r²SCAN run on B₄C (space group Cm), Li interstitial (Liᵢ) (remark: this charge state isn't settled) finished: nearest-neighbour distance dNN of Li (neighbour: B), charge -1 = 1.92 angstrom